First-principles data

Formula; Symmetry; System; Functional; Calculated band-gap energy [eV]
Ba3As2O8; R-3m; -; DFT (r2SCAN); 5.2
Sb4Te3; R-3m; at 1.5 GPa; HSE06+D3(BJ); 0.0